1. Pb₄SSe₂Te in Cmmm, As atom occupying a Se lattice site, 1 in every 8 substituted: SevenNet-0 (machine-learned potential) substitution energy 1.25 eV
2. Cr₂O₃ (chromic oxide) in Immm, (010) facet, 3.9 Å thick film: r2SCAN meta-GGA (remark: not the ground state) largest spin moment on one atom 2.906 μB
3. Y₆RhIn₂ in P6̄2m, neutral Xe interstitial defect, 27-atom supercell: r2SCAN meta-GGA largest shift of a host atom 1.380 Å
4. CuIn₄AlSe₈ in P4̄2m, S atom occupying a Se lattice site (next to 1 Al and 2 In), S doping level: 12.5%: HSE06 hybrid DFT lattice constant a 5.819 Å, lattice constant c 11.30 Å, mean distance from the doped site to its 3 nearest neighbours 2.461 Å, change in volume per atom -1.413 %
5. (010) V₃C₂ surface in Cmcm, 9.3 Å thick film: r2SCAN meta-GGA surface energy 3.97 J/m2
6. Y2Pd2Ga3 in C2/m: r2SCAN meta-GGA lattice constant a 10.01 Å, lattice constant b 4.361 Å, lattice constant c 6.619 Å
7. TiCoNiZn in F4̄3m: r2SCAN meta-GGA lattice constant a 5.780 Å, density 7.941 g/cm³, mean distance to the nearest neighbour 2.503 Å, shortest distance between two atoms 2.503 Å
8. Rb₆Zr₃S₂F₁₆ in P1, middle pair: DFT (PBEsol) shortest distance between the two S atoms 2.089 Å